Relaxed structures from a DFT study of an N dangling bond (backed by two Si) near the interface of Si3N4 on GaN(1-100)

They can include metastable forms and reference structures, such as a clean host or a free molecule. Learned potentials proposed many of the starting structures, and made any amorphous part.

A reaction's end (Ga80H17N150Si50, net moment 1 μB), relaxed in r2SCAN:
297
Lattice="12.7344 0 0 0 10.3688 0 -0.7444 -0.0573 24.4299" pbc="T T T"
Ga 4.687 2.416 0.445
Ga 7.787 2.584 0.447
Ga 10.944 2.436 0.529
N 4.558 4.461 0.529
N 1.425 9.601 0.619
Ga 1.467 2.523 0.663
N 1.292 4.569 0.701
N 7.693 4.599 0.7
N 10.844 9.683 0.695
N 10.828 4.452 0.755
Ga 1.276 7.681 0.913
Ga 4.555 7.743 0.927
Ga 10.836 7.72 0.938
N 4.74 9.685 0.853
Ga 7.714 7.708 0.959
N 7.771 9.647 0.977
N 9.339 1.944 1.541
Ga 12.541 10.33 1.523
N 3.098 1.925 1.6
N 12.544 1.915 1.559
N 6.255 1.985 1.575
Ga 2.953 5.129 1.578
Ga 3.034 10.334 1.639
Ga 9.356 0.007 1.738
Ga 6.104 5.121 1.686
Ga 9.277 5.131 1.743
Ga 12.443 5.138 1.699
Ga 6.223 0.049 1.795
N 2.915 7.081 1.752
N 6.104 7.058 1.836
N 9.28 7.07 1.88
N 12.415 7.096 1.853
Ga 12.521 2.538 3.437
Ga 3.024 2.557 3.446
Ga 9.339 2.553 3.444
N 2.969 4.51 3.443
N 12.526 9.716 3.425
Ga 6.181 2.568 3.453
N 6.127 4.506 3.511
N 12.49 4.489 3.518
N 2.977 9.696 3.474
N 9.305 4.492 3.551
Ga 2.937 7.733 3.569
Ga 6.129 7.748 3.618
Ga 9.309 7.749 3.649
Ga 12.478 7.758 3.624
N 6.168 9.71 3.588
N 9.355 9.711 3.555
N 1.4 1.93 4.369
N 4.593 1.929 4.41
N 7.761 1.931 4.411
N 10.935 1.924 4.393
Ga 1.371 5.139 4.406
Ga 4.534 5.153 4.431
Ga 1.376 10.346 4.383
Ga 4.553 10.348 4.443
Ga 10.962 10.345 4.426
Ga 10.909 5.141 4.464
Ga 7.715 5.152 4.463
N 1.353 7.097 4.483
N 4.523 7.106 4.494
N 7.71 7.103 4.529
N 10.901 7.096 4.535
Ga 7.763 10.352 4.473
Ga 1.385 2.56 6.235
N 1.372 9.702 6.23
Ga 4.572 2.572 6.261
Ga 7.748 2.567 6.269
Ga 10.933 2.554 6.258
N 1.379 4.512 6.255
N 4.55 4.522 6.271
N 7.721 4.514 6.292
N 10.91 4.503 6.297
Ga 1.362 7.743 6.305
Ga 10.905 7.74 6.346
Ga 4.539 7.754 6.318
Ga 7.719 7.75 6.343
N 4.543 9.71 6.271
N 7.752 9.704 6.288
N 10.95 9.698 6.266
Ga 6.148 -0.012 7.168
N -0.199 1.919 7.187
N 2.973 1.936 7.183
N 6.156 1.942 7.209
N 9.344 1.924 7.194
Ga -0.216 5.136 7.195
Ga 9.311 5.143 7.225
Ga 2.963 5.157 7.204
Ga 6.135 5.162 7.222
N 2.949 7.11 7.222
N 6.124 7.116 7.245
N 9.305 7.096 7.247
N 12.508 7.092 7.221
Ga -0.197 10.334 7.193
Ga 2.948 10.35 7.177
Ga 9.353 10.339 7.178
Ga -0.194 2.537 9.048
Ga 2.979 2.587 9.031
Ga 9.343 2.556 9.049
N -0.212 4.488 9.031
Ga -0.245 7.728 9.044
Ga 2.951 7.76 9.046
N -0.19 9.684 9.032
N 2.955 9.715 9.01
N 6.151 9.729 8.98
N 9.342 9.683 8.989
Ga 6.16 2.597 9.065
N 2.982 4.536 9.05
N 6.142 4.54 9.059
N 9.291 4.503 9.063
Ga 9.282 7.73 9.078
Ga 6.129 7.774 9.075
Ga 4.562 0.038 9.87
Ga 7.755 -0.013 9.881
Ga 10.909 5.099 9.946
N 1.35 7.096 9.944
N 10.888 7.052 9.94
Ga 10.928 10.291 9.924
N 1.416 1.912 9.988
N 7.758 1.95 9.996
N 10.945 1.877 9.969
N 4.551 1.997 10.005
Ga 1.376 5.136 9.96
Ga 4.574 5.183 10.014
Ga 7.706 5.162 10.04
N 4.531 7.134 9.982
N 7.691 7.113 10.037
Ga 1.393 10.327 9.994
N 4.609 9.787 11.641
N 10.898 4.405 11.75
Ga 1.295 7.74 11.748
N 10.931 9.593 11.713
N 7.757 9.694 11.652
Ga 1.456 2.529 11.832
Ga 10.971 2.461 11.823
N 1.404 4.474 11.782
Ga 10.829 7.65 11.761
Ga 4.49 7.83 11.786
Ga 7.793 2.608 11.854
Ga 4.561 2.683 11.868
N 4.607 4.629 11.88
N 7.657 4.559 11.9
Ga 7.641 7.77 11.895
N 1.425 9.697 11.855
Ga 6.216 0.062 12.544
N 6.169 1.984 12.642
N -0.304 6.963 12.627
N -0.101 1.858 12.748
Ga -0.237 4.965 12.704
N 2.853 7.111 12.703
Ga 9.342 10.149 12.659
Ga 3.133 -0.026 12.767
N 9.376 1.748 12.791
Ga 9.33 4.975 12.777
Ga 2.941 5.177 12.762
N 9.265 6.957 12.766
Ga -0.232 10.253 12.76
N 6.003 7.385 12.936
N 3.029 1.936 12.972
Ga 6.119 5.317 13.046
H 6.16 2.161 13.649
N 3.832 9.185 14.149
Si 2.669 7.992 14.228
H 11.972 9.921 14.157
N -0.314 4.049 14.346
Si -0.295 7.419 14.293
N 8.91 9.197 14.258
N 9.29 3.92 14.37
N 3.165 4.355 14.412
Si 9.274 7.551 14.442
Si 5.448 8.589 14.386
N 6.348 10.015 14.373
Si 9.571 2.226 14.5
Si -0.11 2.388 14.456
Si 2.909 2.669 14.643
N 1.052 8.455 14.61
N 10.883 7.529 14.95
N 6.031 5 14.993
N 11.154 1.801 15.126
Si 7.831 10.078 15.227
N 1.397 2.147 15.391
N 0.286 6.288 15.417
H 11.148 0.877 15.543
Si 4.48 4.428 15.517
N 8.421 6.373 15.523
N 8.564 1.272 15.607
N 2.874 7.153 15.686
N 5.562 7.572 15.739
N 4.271 2.654 15.795
Si -0.361 4.827 15.848
Si 9.178 4.713 15.862
H 10.94 7.347 15.946
Si 6.748 6.336 16.04
Si 1.273 7.444 16.09
H 7.33 3.539 16.444
N 10.777 4.857 16.515
N 7.589 9.18 16.644
Si 4.196 7.121 16.685
N 2.226 0.101 16.889
N 8.251 3.586 16.881
N 4.257 5.371 16.979
Si 1.615 1.747 17.133
H 1.583 4.869 17.114
N 0.642 4.506 17.234
Si 8.657 1.908 17.265
Si 4.42 2.236 17.458
N 0.797 8.011 17.571
H 9.965 9.758 17.704
Si 1.042 9.712 17.849
N 6.604 6.248 17.892
N 12.052 9.94 17.941
N 4.774 0.593 18.012
Si 8.576 9.429 17.962
N 2.845 2.513 18.134
Si 10.869 5.335 18.127
N 3.837 8.09 18.079
Si 3.431 9.83 18.094
N 7.727 0.637 18.238
N 5.623 3.281 18.221
Si 5.364 5.083 18.242
N 0.229 1.997 18.262
N 10.084 2.107 18.281
N 10.911 7.027 18.314
Si 12.088 8.203 18.474
Si 11.499 1.037 18.705
Si 0.374 3.696 18.722
H 2.322 6.197 18.869
N 8.467 8.039 18.948
Si 6.188 0.241 18.992
N 9.336 5.122 18.98
N 11.579 4.211 19.241
Si 6.849 7.5 19.247
N 2.09 9.844 19.235
Si 9.964 3.515 19.416
Si 9.544 6.82 19.404
Si 3.419 6.994 19.412
N 6.028 8.991 19.423
N 4.751 5.832 19.703
Si 5.809 2.759 19.887
Si 2.765 2.875 19.858
N 1.573 4.159 19.914
H 7.513 4.356 19.887
N -0.143 8.355 20.083
H 5.416 8.938 20.234
N 11.042 0.444 20.361
N 6.05 1.161 20.478
N 4.326 3.243 20.496
Si 1.488 8.925 20.518
N 6.966 3.832 20.575
N 2.826 7.829 20.816
N 9.456 2.822 20.934
N 2.117 1.807 21.005
H 12.074 3.347 20.958
N 9.988 6.876 21.019
N 6.889 7.21 20.985
Si 4.78 4.78 21.109
H 10.708 6.177 21.228
Si 11.874 9.495 21.169
H 7.041 6.254 21.271
H 2.773 1.134 21.378
N -0.633 2.521 21.545
Si 1.747 4.971 21.464
Si 10.623 1.698 21.557
N 0.696 9.779 21.806
Si 8.028 3.229 21.872
N 3.349 5.185 21.878
Si 0.957 2.313 22.153
Si 5.895 0.999 22.279
N 1.159 6.384 22.357
Si 9.788 7.818 22.394
Si 6.94 8.251 22.429
H 11.558 3.891 22.476
Si 2.617 7.449 22.505
N 10.985 9.049 22.541
N 8.516 9.023 22.638
N 1.207 3.911 22.663
N 5.58 4.834 22.684
N 5.739 9.574 22.65
N 7.122 2.093 22.895
N 8.447 4.598 22.854
N 11.447 4.837 22.861
N 2.685 9.176 23.111
N 10.143 1.313 23.197
N 4.436 1.248 23.291
Si 0.326 5.19 23.429
Si 4.072 5.28 23.428
Si 9.834 10.013 23.388
Si 1.211 10.072 23.386
Si 6.99 5.325 23.522
Si 4.186 9.915 23.525
N 1.018 1.381 23.566
Si 9.949 5.15 23.583
N 6.894 7.023 23.643
N 9.892 6.813 23.741
N 3.743 6.914 23.676
H 0.014 6.798 24.093
H 6.973 9.851 24.422

A reaction's end (Ga80H19N150Si50, net moment 1 μB), relaxed in HSE06:
299
Lattice="12.7344 0 0 0 10.3688 0 -0.7444 -0.0573 24.4299" pbc="T T T"
Ga 4.691 2.423 0.455
Ga 10.943 2.441 0.531
Ga 7.791 2.6 0.462
N 4.563 4.471 0.533
N 1.432 9.608 0.62
Ga 1.47 2.53 0.664
N 1.296 4.578 0.705
N 7.696 4.614 0.704
N 10.848 9.693 0.694
N 10.831 4.46 0.754
Ga 1.282 7.687 0.914
Ga 10.839 7.728 0.934
Ga 4.558 7.752 0.93
N 4.74 9.693 0.855
Ga 7.718 7.714 0.961
N 7.773 9.653 0.98
N 9.343 1.951 1.548
Ga 12.545 10.336 1.521
N 3.1 1.932 1.601
N 12.546 1.921 1.558
N 6.259 1.992 1.583
Ga 2.957 5.136 1.58
Ga 3.036 10.34 1.638
Ga 9.358 0.013 1.737
Ga 6.107 5.13 1.688
Ga 9.282 5.141 1.742
Ga 12.445 5.146 1.698
Ga 6.226 0.055 1.794
N 2.918 7.087 1.754
N 6.107 7.066 1.838
N 9.286 7.079 1.879
N 12.418 7.104 1.851
Ga 12.524 2.541 3.437
Ga 3.026 2.56 3.447
Ga 9.343 2.557 3.447
N 2.973 4.514 3.444
N 12.529 9.72 3.423
Ga 6.184 2.572 3.458
N 6.131 4.511 3.511
N 9.308 4.497 3.549
N 12.493 4.493 3.516
N 2.98 9.7 3.474
Ga 2.941 7.735 3.57
Ga 6.133 7.752 3.62
Ga 9.314 7.752 3.648
Ga 12.481 7.761 3.622
N 6.171 9.715 3.587
N 9.359 9.716 3.553
N 1.402 1.932 4.369
N 4.594 1.931 4.411
N 7.765 1.933 4.413
N 10.94 1.927 4.394
Ga 1.373 5.139 4.405
Ga 4.538 5.155 4.431
Ga 1.378 10.347 4.381
Ga 4.556 10.349 4.441
Ga 10.965 10.347 4.425
Ga 10.912 5.141 4.463
Ga 7.719 5.154 4.463
N 1.356 7.098 4.481
N 4.527 7.108 4.493
N 7.715 7.105 4.528
N 10.905 7.098 4.533
Ga 7.767 10.354 4.471
Ga 1.387 2.557 6.236
N 1.373 9.7 6.228
Ga 4.574 2.569 6.261
Ga 7.753 2.565 6.27
Ga 10.937 2.551 6.259
N 1.382 4.51 6.255
N 4.554 4.52 6.271
N 7.726 4.513 6.292
N 10.914 4.502 6.297
Ga 1.365 7.739 6.303
Ga 7.724 7.747 6.342
Ga 10.909 7.737 6.344
Ga 4.543 7.751 6.317
N 4.548 9.708 6.269
N 7.758 9.702 6.285
N 10.954 9.696 6.264
Ga 6.154 -0.017 7.163
N -0.196 1.915 7.189
N 2.974 1.932 7.182
N 6.159 1.939 7.207
N 9.348 1.921 7.195
Ga -0.213 5.131 7.196
Ga 9.315 5.138 7.225
Ga 2.966 5.151 7.203
Ga 6.139 5.157 7.221
N 2.952 7.105 7.218
N 6.128 7.112 7.242
N 9.31 7.092 7.245
N 12.511 7.088 7.219
Ga -0.196 10.329 7.192
Ga 2.95 10.345 7.171
Ga 9.358 10.335 7.177
Ga 9.348 2.547 9.05
Ga 2.98 2.579 9.03
N -0.21 4.481 9.032
N 2.984 4.528 9.049
Ga -0.243 7.719 9.042
Ga 2.953 7.749 9.042
N -0.19 9.677 9.031
N 2.956 9.706 9.001
N 6.161 9.721 8.972
N 9.35 9.676 8.987
Ga -0.192 2.528 9.051
Ga 6.164 2.588 9.063
N 6.146 4.531 9.058
N 9.296 4.496 9.064
Ga 9.288 7.721 9.076
Ga 6.132 7.765 9.073
Ga 4.568 0.03 9.848
Ga 7.764 -0.024 9.877
Ga 10.912 5.09 9.949
N 10.892 7.045 9.943
N 1.351 7.086 9.939
Ga 10.931 10.282 9.929
N 1.419 1.901 9.992
N 7.763 1.94 9.993
N 10.948 1.869 9.974
N 4.553 1.988 9.999
Ga 1.379 5.125 9.96
Ga 7.71 5.15 10.038
Ga 4.577 5.17 10.012
N 4.534 7.122 9.978
N 7.696 7.101 10.031
Ga 1.395 10.316 9.986
N 7.772 9.678 11.646
N 4.617 9.776 11.611
Ga 1.294 7.724 11.743
N 10.935 9.584 11.721
Ga 1.458 2.512 11.839
Ga 10.972 2.451 11.83
N 10.9 4.394 11.753
N 1.404 4.454 11.781
Ga 10.835 7.641 11.766
Ga 4.481 7.819 11.781
N 1.426 9.684 11.847
Ga 7.798 2.593 11.853
Ga 4.563 2.662 11.867
N 7.662 4.545 11.901
N 4.612 4.606 11.876
Ga 7.651 7.755 11.884
Ga 6.219 0.043 12.518
N 6.173 1.963 12.634
N -0.299 6.947 12.625
Ga -0.234 4.951 12.705
N 2.846 7.069 12.686
Ga 9.345 10.133 12.672
Ga 3.136 10.324 12.734
N 9.376 1.737 12.795
N -0.099 1.852 12.759
Ga 9.333 4.963 12.78
Ga 2.946 5.144 12.756
N 9.267 6.947 12.765
Ga -0.225 10.244 12.763
N 6.01 7.356 12.913
N 3.034 1.918 12.984
Ga 6.122 5.288 13.041
H 6.165 2.131 13.639
N 3.856 9.115 14.045
Si 2.675 7.954 14.204
H 11.982 9.904 14.167
Si -0.284 7.404 14.29
Si 5.477 8.528 14.326
N 8.919 9.181 14.281
N 6.358 9.97 14.333
N 9.298 3.911 14.373
N -0.311 4.053 14.357
N 3.185 4.338 14.413
Si 9.279 7.533 14.442
Si 9.571 2.218 14.503
Si -0.111 2.392 14.464
N 1.065 8.442 14.591
Si 2.911 2.661 14.66
N 10.89 7.497 14.938
N 6.039 4.97 14.992
N 11.152 1.796 15.124
Si 7.821 10.071 15.219
N 1.393 2.157 15.402
N 0.304 6.293 15.431
H 11.153 0.871 15.535
Si 4.488 4.419 15.53
N 8.423 6.356 15.52
N 8.56 1.263 15.607
N 2.888 7.186 15.698
N 5.579 7.541 15.705
N 4.261 2.652 15.832
Si 9.183 4.705 15.862
Si -0.359 4.835 15.857
H 10.949 7.32 15.934
H 4.213 9.81 15.946
Si 6.747 6.307 16.033
Si 1.283 7.469 16.092
H 7.333 3.539 16.441
H 4.826 9.835 16.377
N 10.778 4.863 16.519
Si 4.219 7.139 16.689
N 7.523 9.222 16.663
N 2.215 0.138 16.926
N 8.254 3.579 16.877
N 4.269 5.386 16.979
H 1.564 4.888 17.144
Si 1.602 1.777 17.151
Si 8.655 1.904 17.267
N 0.627 4.514 17.252
Si 4.397 2.279 17.512
N 0.789 8.04 17.565
H 9.94 9.77 17.672
N 6.598 6.268 17.892
Si 1.034 9.736 17.877
Si 8.55 9.447 17.962
N 12.04 9.954 17.956
N 2.814 2.567 18.147
Si 10.869 5.339 18.131
N 3.852 8.111 18.09
Si 3.433 9.857 18.119
N 4.737 0.684 18.172
N 7.713 0.654 18.242
N 5.62 3.316 18.247
N 0.22 2.007 18.28
N 10.076 2.111 18.287
Si 5.365 5.104 18.253
N 10.912 7.031 18.321
Si 12.082 8.218 18.475
Si 11.49 1.051 18.718
Si 0.364 3.704 18.739
H 2.339 6.202 18.856
N 8.461 8.05 18.936
Si 6.195 0.279 19.045
N 9.333 5.13 18.976
Si 6.842 7.521 19.248
N 11.566 4.214 19.25
N 2.087 9.846 19.252
Si 9.952 3.52 19.417
Si 9.538 6.829 19.398
Si 3.424 7.008 19.413
N 6.034 9.019 19.434
N 4.761 5.855 19.714
Si 5.8 2.777 19.91
Si 2.749 2.899 19.873
N 1.559 4.183 19.933
H 7.497 4.378 19.911
N -0.149 8.371 20.084
H 5.423 8.954 20.244
N 11.044 0.465 20.371
N 6.091 1.194 20.527
N 4.314 3.259 20.509
Si 1.481 8.923 20.527
N 6.948 3.86 20.599
N 2.815 7.825 20.819
N 9.441 2.83 20.936
N 2.1 1.822 21.007
H 12.062 3.356 20.961
N 9.972 6.887 21.016
N 6.889 7.237 20.988
Si 4.784 4.796 21.116
H 10.686 6.186 21.228
Si 11.872 9.511 21.172
H 6.998 6.278 21.276
H 2.748 1.14 21.371
Si 1.749 4.984 21.481
Si 10.614 1.713 21.565
N -0.647 2.543 21.566
N 0.693 9.775 21.816
Si 8.018 3.241 21.886
N 3.353 5.207 21.884
Si 0.947 2.326 22.159
Si 5.907 1.018 22.309
N 1.166 6.389 22.377
Si 9.779 7.829 22.393
Si 6.941 8.267 22.436
H 11.567 3.915 22.478
Si 2.623 7.45 22.507
N 10.974 9.06 22.533
N 8.515 9.035 22.648
N 1.209 3.92 22.674
N 5.58 4.851 22.691
N 5.748 9.593 22.668
N 7.125 2.115 22.926
N 8.449 4.609 22.861
N 11.453 4.857 22.87
N 2.692 9.185 23.108
N 10.134 1.322 23.201
N 4.442 1.258 23.307
Si 0.33 5.199 23.44
Si 4.075 5.294 23.436
Si 9.833 10.021 23.389
Si 1.218 10.079 23.388
Si 6.995 5.337 23.525
Si 4.19 9.926 23.531
N 1.018 1.388 23.566
Si 9.952 5.162 23.585
N 6.896 7.034 23.643
N 9.887 6.824 23.738
N 3.748 6.926 23.682
H -0.001 6.812 24.092
H 6.971 9.85 24.425

A reaction's end (Ga80H19N150Si50, net moment 1 μB), relaxed in HSE06:
299
Lattice="12.7344 0 0 0 10.3688 0 -0.7444 -0.0573 24.4299" pbc="T T T"
H 7.71 9.905 -0.001
Ga 4.688 2.42 0.455
Ga 10.942 2.439 0.529
Ga 7.788 2.594 0.456
N 4.562 4.469 0.532
N 1.43 9.607 0.617
Ga 1.468 2.527 0.66
N 1.297 4.575 0.702
N 7.695 4.609 0.704
N 10.849 9.691 0.693
N 10.83 4.458 0.754
Ga 1.282 7.686 0.912
Ga 4.556 7.749 0.931
Ga 10.839 7.726 0.932
N 4.738 9.689 0.86
Ga 7.716 7.712 0.965
N 7.772 9.65 0.984
N 9.341 1.949 1.546
Ga 12.545 10.335 1.52
N 3.097 1.93 1.601
N 12.545 1.92 1.558
N 6.257 1.99 1.584
Ga 2.957 5.134 1.579
Ga 3.033 10.338 1.637
Ga 9.358 0.011 1.736
Ga 6.106 5.127 1.687
Ga 9.282 5.138 1.742
Ga 12.445 5.144 1.695
Ga 6.224 0.053 1.797
N 2.917 7.085 1.756
N 6.105 7.063 1.84
N 9.286 7.076 1.88
N 12.418 7.102 1.85
Ga 12.524 2.54 3.436
Ga 3.025 2.559 3.447
Ga 9.342 2.556 3.446
N 2.973 4.513 3.444
N 12.53 9.719 3.425
Ga 6.184 2.571 3.458
N 6.131 4.51 3.513
N 12.494 4.493 3.515
N 2.979 9.7 3.475
N 9.309 4.496 3.55
Ga 2.941 7.735 3.571
Ga 6.132 7.75 3.622
Ga 9.315 7.751 3.649
Ga 12.481 7.76 3.621
N 6.17 9.714 3.591
N 9.359 9.715 3.555
N 1.402 1.932 4.372
N 4.594 1.931 4.413
N 7.764 1.933 4.415
N 10.939 1.927 4.395
Ga 1.374 5.139 4.406
Ga 4.538 5.154 4.432
Ga 1.379 10.347 4.383
Ga 4.555 10.348 4.444
Ga 10.966 10.347 4.425
Ga 10.913 5.141 4.463
Ga 7.719 5.153 4.464
N 1.356 7.098 4.484
N 4.526 7.108 4.497
N 7.715 7.104 4.53
N 10.905 7.098 4.536
Ga 7.766 10.353 4.474
Ga 1.389 2.558 6.237
N 1.378 9.702 6.231
Ga 4.575 2.569 6.263
Ga 7.753 2.565 6.271
Ga 10.938 2.553 6.26
N 1.383 4.511 6.257
N 4.555 4.521 6.274
N 7.726 4.513 6.294
N 10.915 4.503 6.299
Ga 1.366 7.741 6.305
Ga 7.724 7.748 6.344
Ga 10.91 7.738 6.346
Ga 4.543 7.752 6.32
N 4.547 9.708 6.273
N 7.755 9.704 6.289
N 10.955 9.698 6.266
Ga 6.151 -0.015 7.169
N -0.194 1.918 7.19
N 2.976 1.934 7.188
N 6.159 1.94 7.212
N 9.349 1.922 7.197
Ga -0.211 5.134 7.197
Ga 9.316 5.14 7.227
Ga 2.967 5.153 7.206
Ga 6.141 5.158 7.224
N -0.221 7.091 7.223
N 2.953 7.108 7.225
N 6.129 7.113 7.247
N 9.31 7.094 7.249
Ga -0.191 10.332 7.191
Ga 2.953 10.346 7.18
Ga 9.357 10.336 7.176
Ga 2.984 2.581 9.036
N -0.206 4.486 9.035
Ga -0.239 7.723 9.047
Ga 2.954 7.754 9.047
N -0.179 9.681 9.028
N 2.963 9.711 9.014
N 6.152 9.723 8.982
N 9.348 9.679 8.987
Ga -0.189 2.534 9.051
Ga 6.165 2.589 9.068
Ga 9.348 2.55 9.051
N 2.986 4.53 9.054
N 6.148 4.533 9.063
N 9.297 4.499 9.066
Ga 9.289 7.724 9.08
Ga 6.136 7.767 9.076
Ga 4.568 0.029 9.878
Ga 7.759 -0.02 9.875
N 10.895 7.047 9.943
Ga 10.938 10.288 9.913
N 1.421 1.908 9.996
N 7.764 1.943 9.999
N 10.951 1.875 9.971
N 4.556 1.988 10.013
Ga 1.381 5.131 9.965
Ga 10.914 5.093 9.951
Ga 4.579 5.171 10.014
Ga 7.713 5.152 10.045
N 1.355 7.093 9.952
N 4.537 7.125 9.982
N 7.697 7.104 10.04
Ga 1.399 10.322 9.994
N 7.76 9.682 11.642
N 10.95 9.586 11.694
N 4.613 9.774 11.655
Ga 1.46 2.525 11.84
Ga 10.975 2.458 11.829
N 10.904 4.4 11.754
N 1.41 4.47 11.789
Ga 10.837 7.643 11.766
Ga 1.299 7.736 11.756
Ga 4.493 7.817 11.778
Ga 7.801 2.592 11.862
Ga 4.567 2.669 11.877
N 7.662 4.545 11.908
N 4.614 4.616 11.882
Ga 7.659 7.76 11.897
N 1.436 9.693 11.859
Ga 6.229 0.043 12.549
N -0.296 6.961 12.636
Ga 9.361 10.143 12.625
N 6.175 1.964 12.651
Ga -0.234 4.962 12.711
N 2.865 7.105 12.705
N 9.383 1.734 12.791
N -0.096 1.855 12.754
Ga 9.336 4.956 12.791
Ga 2.951 5.165 12.763
N 9.274 6.94 12.768
Ga -0.227 10.249 12.753
Ga 3.133 10.336 12.769
N 6.004 7.367 12.934
N 3.034 1.928 12.986
Ga 6.126 5.29 13.046
H 6.168 2.142 13.655
H 11.979 9.875 14.147
Si 2.673 7.965 14.233
N 3.849 9.162 14.159
N 8.965 9.194 14.209
Si -0.293 7.418 14.303
N 9.302 3.88 14.372
N -0.323 4.052 14.353
N 3.182 4.35 14.412
Si 9.281 7.538 14.447
Si 5.478 8.531 14.351
N 6.375 9.959 14.372
Si 9.582 2.19 14.512
Si -0.109 2.393 14.459
N 1.066 8.443 14.612
Si 2.907 2.672 14.655
N 6.029 4.985 14.992
N 10.886 7.508 14.963
N 11.168 1.777 15.121
Si 7.881 10.037 15.19
N 1.393 2.173 15.396
N 0.291 6.287 15.427
H 11.177 0.861 15.55
Si 4.485 4.417 15.528
N 8.426 6.316 15.49
N 8.585 1.226 15.627
N 2.879 7.142 15.696
N 5.583 7.554 15.746
N 4.264 2.654 15.813
Si 9.18 4.679 15.857
Si -0.366 4.827 15.857
H 10.943 7.282 15.948
Si 6.766 6.294 16.038
Si 1.276 7.447 16.1
H 3.989 9.611 16.105
H 7.327 3.517 16.455
N 10.773 4.856 16.52
N 7.692 9.04 16.547
Si 4.203 7.107 16.696
H 6.717 8.796 16.684
N 2.171 0.141 16.886
N 8.252 3.556 16.879
N 4.273 5.365 16.985
Si 1.592 1.781 17.145
H 1.568 4.873 17.132
N 0.63 4.506 17.245
Si 8.647 1.881 17.298
Si 4.408 2.253 17.482
N 0.781 8.035 17.563
H 9.899 9.779 17.591
N 6.612 6.255 17.896
Si 1.025 9.735 17.869
Si 8.522 9.469 17.953
Si 3.448 9.817 18.001
N 12.03 9.953 17.956
N 4.772 0.627 18.05
N 2.83 2.538 18.14
Si 10.856 5.344 18.13
N 3.849 8.064 18.093
N 5.618 3.293 18.241
N 7.73 0.669 18.3
N 0.219 2.01 18.28
N 10.09 2.117 18.286
Si 5.376 5.089 18.255
N 10.901 7.037 18.314
Si 12.075 8.219 18.473
Si 11.49 1.053 18.718
Si 0.358 3.706 18.738
H 2.331 6.174 18.885
Si 6.202 0.283 19.027
N 9.326 5.135 18.978
N 8.454 8.079 18.967
N 11.564 4.225 19.25
N 2.118 9.833 19.209
Si 6.852 7.511 19.274
Si 9.952 3.522 19.416
Si 9.531 6.843 19.395
Si 3.422 6.984 19.425
N 6.035 9.009 19.386
N 4.775 5.846 19.715
Si 5.789 2.767 19.907
Si 2.748 2.888 19.862
N 1.558 4.173 19.926
H 7.494 4.359 19.905
N -0.138 8.373 20.076
H 5.301 8.929 20.083
N 11.047 0.463 20.371
N 6.025 1.177 20.515
N 4.306 3.261 20.502
Si 1.5 8.934 20.501
N 6.944 3.844 20.595
N 2.824 7.829 20.818
N 9.44 2.83 20.935
N 2.095 1.814 20.995
H 12.06 3.357 20.96
N 9.977 6.89 21.012
N 6.878 7.235 21.003
Si 4.783 4.788 21.116
H 10.686 6.183 21.219
Si 11.883 9.51 21.168
H 2.73 1.112 21.343
H 6.942 6.274 21.296
Si 1.75 4.978 21.474
Si 10.612 1.71 21.561
N -0.649 2.543 21.562
N 0.708 9.781 21.799
Si 8.016 3.235 21.883
N 3.353 5.21 21.88
Si 0.946 2.32 22.151
Si 5.888 1.012 22.303
N 1.165 6.384 22.37
Si 9.784 7.828 22.389
Si 6.939 8.27 22.443
H 11.566 3.908 22.478
Si 2.619 7.45 22.505
N 10.982 9.061 22.531
N 8.518 9.032 22.648
N 1.212 3.914 22.668
N 5.58 4.85 22.69
N 5.747 9.593 22.68
N 7.115 2.107 22.914
N 8.447 4.603 22.861
N 11.453 4.85 22.87
N 2.69 9.18 23.112
N 10.132 1.321 23.2
N 4.432 1.254 23.31
Si 0.331 5.193 23.434
Si 4.073 5.293 23.434
Si 9.836 10.019 23.386
Si 1.218 10.077 23.381
Si 6.995 5.334 23.526
Si 4.187 9.922 23.536
N 1.014 1.385 23.562
Si 9.951 5.159 23.583
N 6.894 7.032 23.647
N 9.889 6.821 23.735
N 3.743 6.924 23.682
H 0.006 6.812 24.088
